Simulation summary

We ran DFT-PBEsol on the N_{O} defect (next to 6 Sr) in ordered Sr0.75Ca0.25O in Pm-3m (1-in-16 replacement) and found that its substitutional energy is 5.74 eV.
When the Ag_{Pb} defect in pyrite-type PbO2 (1-in-8 replacement) is calculated with vdW-DF-cx (remark: doubtful: it includes the strain energy of another functional's geometry), the substitutional energy is 3.85 eV.
When the Zn_{Cd} defect in ordered Cd0.25Hg0.75Se in I-42m (1-in-4 replacement) is calculated with DFT-PBEsol, the substitutional energy is -0.11 eV.
We ran DFT-PBEsol on the Br_{S} defect in CuAu-ordered CuInS2 in P-4m2 (1-in-16 replacement) and found that its substitutional energy is 1.04 eV.
We ran DFT-PBEsol on Ge substituting for Te in wurtzite CdTe in P63mc (1 in 18) and found that its substitutional energy is 2.80 eV.
When S substituting for Se (next to 1 In) in YInSe3 in R3m (1 in 21) is calculated with MACE-MPA-0+D3(BJ) (machine-learned potential), the substitutional energy is -0.48 eV.
When Ag substituting for Mg in Mg2C3 in C2/m (1 in 24) is calculated with DFT-PBEsol (remark: doubtful), the substitutional energy is 2.76 eV.
When the Ge_{In} defect (site 1 of 5) in In5GaPSb5 in Cm (1-in-15 replacement) is calculated with PET-OMat-S+D3(BJ) (machine-learned potential), the substitutional energy is 0.65 eV.